- α-cristobalite SiO2(101) slab bearing 4.9 single silanols (≡Si-OH) per square nanometer of surface, band of the O-H stretch of hydrogen-bonded OH bonded to Si (2 modes per cell) at the reacting site after the step Hf-O-H* + SiH(NMe2)3 → Hf-O-SiH(NMe2)2* + HNMe2 (earlier: HfCl4 binds at O-H and loses Cl as HCl, then H2O replaces the grafted group's Cl with OH, releasing HCl (three times)), lateral cell size 1.6 nm²: r²SCAN+rVV10 (remark: such values missed their lab check in r2SCAN+rVV10; the product may have lower forms; rough for a hydrogen-bonded group) anharmonic vibrational frequency in the Morse approximation 2898 cm-1